Computed values

Within HSEsol, Ga on Sn's site in rutile SnO2 (P42/mnm) (in its lowest form at each charge) (remark: the supercell may bias an open shell's anisotropy; not checked against measurements) is found to have a change in formation energy per unit tensile biaxial strain in the (001) plane for charge state +1 with the Fermi level at the valence band maximum of 20 meV/% and a ∂E<sub>form</sub>/∂ε for [100] uniaxial loading with free lateral relaxation, tensile strain positive, charge +1, Fermi energy at the VBM of 4 meV/%. Within ωB97M-V//r²SCAN+rVV10, HfCl4 adsorbed on a full inhibitor layer of methanesulfonic acid (bound by MeSO3H + NH2* → CH3SO3* + NH3; 3.4 per nm²) on a-Si<sub>3</sub>N<sub>4</sub> slab terminated by NH<sub>2</sub> (4.3 nm⁻²) and NH (4.3 nm⁻²) (slab cell with a surface area of 1.16 nm²) (remark: not checked against measurements; one patch of a glass that a learned potential made; the slab has a lower form) is found to have a molecular adsorption energy (negative if bound) of -1.60 eV.